First-principles data

| compound | symmetry | system | theory | remark | result | expt. |
|---|---|---|---|---|---|---|
| trigonal Li3Ag3H5Br | No. 156 | - | SevenNet-l3i5 (machine-learned potential) | doubtful: it relaxed to a cell whose proportions differ from the given one's by over 8% | atomic volume 12.2 Å^3/atom | - |
| TaMo3S5Se3 | P3m1 | +3% biaxial strain in the (0001) plane | rev-vdW-DF2 | - | strain-induced change in total energy 23.68 meV atom⁻¹; direction-averaged in-plane stress σip (positive for tension) 6.502 GPa | - |
| rhombohedral NaBiTiSnO6 | No. 146 | uniaxially strained by -2% along [11-20] | PET-OMat-S (machine-learned potential) | - | strain-induced change in total energy 2.705 meV atom⁻¹; uniaxial stress σ (positive in tension) -3.336 GPa | - |
| WPCl | - | sheet, +1% biaxial strain in its plane | PBEsol | doubtful | E_vac − E_CBM 5.53 eV | - |
| monoclinic Sr2ZrRuO6 | No. 12 | uniaxially strained by +0.75% along [100] | PBE | - | atomic volume 13.4 Å^3/atom | - |
| cubic Li2MgPb | No. 225 | - | PBE+SOC | - | density of states within about 0.2 eV of the Fermi energy 0.251 states/eV per atom; ⟨vF⟩ 8.004 10⁵ m/s | - |
| monoclinic In2GaN3 | No. 8 | - | PBE | - | K0 134 GPa | - |
| rhombohedral PtCu5Al2 | No. 166 | under an applied pressure of 4 GPa | r²SCAN | - | a 4.110 angstrom; c lattice constant 20.17 angstrom; crystal density 9.566 g/cm³; mean NN distance 2.454 angstrom; minimum first-shell distance around Al 2.457 angstrom; maximum first-shell bond length around aluminum 2.954 angstrom | - |
| KScTi2O6 | I-42m | - | PBE | without LO-TO splitting | maximum zone-center phonon frequency (no LO-TO splitting) 761 1/cm | - |
| rhombohedral VSe2 | No. 160 | - | PBE+D3(BJ) | - | density of states within about 0.2 eV of the Fermi energy 0.442 states/eV per atom; ⟨vF⟩ 2.232 10⁵ m/s; spin polarization ratio near the Fermi energy -40.31 %; largest single-site spin moment (m_max) 0.818 μ_B; unscreened plasma energy averaged over polarisation directions 2.055 eV; ħω_p,ab 2.263 eV | - |
| Sn8S3Se3Te2 | Pm | - | rev-vdW-DF2 | - | atomic volume 27.9 Å^3/atom | - |
| monoclinic CaZrPd4P4 | No. 12 | - | PBE | - | atomic volume 16.3 Å^3/atom | - |
| orthorhombic BiSbO4 | No. 65 | - | PBE | - | crystal density 7.406 g/cm³; mean NN distance 2.073 angstrom; a 7.195 angstrom; cell parameter along the b axis 7.434 angstrom; c lattice constant 3.310 angstrom; ⟨d⟩ from the Sb site to its 6 NNs 2.057 angstrom | - |
| monoclinic As2Se3 | No. 12 | uniaxially strained by -2% along [001] | LDA | - | computed direct band gap 0.557 eV | unstrained As2Se3 (phase not stated): smallest direct gap 2.2 eV (single crystal, optical absorption and photoconduction) |
| hexagonal AgZn3 | No. 187 | (0001)-plane biaxial strain: +3.6%, cell clamped out of plane | optB88-vdW | - | computed energy gap 0.00 eV | unstrained Ag0.25Zn0.75 (alloy, P63/mmc): band gap 0 eV (a metal, no gap) |
| monoclinic Fe5Co3B4 | No. 8 | under biaxial strain of -0.8% in the (010) plane | MACE-MPA-0 (machine-learned potential) | - | strain-induced change in total energy 1.717 meV atom⁻¹; direction-averaged in-plane stress σip (positive for tension) -3.919 GPa | - |
| tetragonal SiWO5 | No. 107 | under an applied pressure of 3 GPa | r²SCAN | - | atomic volume 14.4 Å^3/atom | - |
| LaB3O6 | C2/c | +1.2% biaxial strain in the (001) plane | PBEsol | - | hole eff. mass (directional harmonic avg.) 2.066 m0; strain-induced change in total energy 1.308 meV atom⁻¹; direction-averaged in-plane stress σip (positive for tension) 1.881 GPa | - |
| Pb2ZrTiO6 | P4mm | - | GW (G0W0 from PBE) | - | computed energy gap 3.58 eV | - |
| hexagonal RhCo | No. 187 | - | PBEsol | - | magnetization M 1.19 μB per atom | - |
| In6SbBi5 | Pmm2 | -1% biaxial strain in the (001) plane | PBE | - | a 4.928 angstrom; cell parameter along the b axis 14.78 angstrom; c lattice constant 5.062 angstrom; crystal density 8.359 g/cm³; mean NN distance 3.116 angstrom; minimum first-shell distance around In 3.066 angstrom | - |
| Si7C3Ge4 | R3m | -3% biaxial strain in the (0001) plane | LDA | - | computed energy gap 0.00 eV | - |
| Zn7SeSTe5 | Cm | - | r²SCAN | - | atomic volume 26.2 Å^3/atom | - |
| trigonal In3P2As | No. 156 | - | GFN1-xTB (tight binding) | - | K0 62 GPa | - |
| hexagonal Ca2Sc2CAs2 | No. 187 | uniaxially strained by +1.2% along [0001] | r²SCAN | - | atomic volume 23.5 Å^3/atom | - |
| spinel MgGa2O4 | - | under biaxial strain of -3% in the (001) plane | SevenNet-0 (machine-learned potential) | - | strain-induced change in total energy 11.06 meV atom⁻¹; direction-averaged in-plane stress σip (positive for tension) -5.721 GPa | - |
| GeSiO4 | P21 | at 3 GPa | PBE | - | computed direct band gap 4.223 eV | - |
| orthorhombic Sn2CGe | No. 31 | - | PBEsol | - | maximum first-shell bond length around germanium 2.633 angstrom | - |
| rhombohedral Ta3V8W | No. 160 | under biaxial strain of +2.4% in the (0001) plane | PET-OMat-S (machine-learned potential) | - | strain-induced change in total energy 12.73 meV atom⁻¹; direction-averaged in-plane stress σip (positive for tension) 5.569 GPa | - |
| BaReSbBi | I4/mmm | - | PW91 | - | atomic volume 29.6 Å^3/atom | - |
| tetragonal NbWO4 | No. 119 | under biaxial strain of +2.4% in the (001) plane | PBE | - | atomic volume 12.0 Å^3/atom | - |
| Li6PBi | P-6m2 | -0.75% biaxial strain in the (0001) plane | PBEsol | without LO-TO splitting | maximum zone-center phonon frequency (no LO-TO splitting) 492 1/cm | - |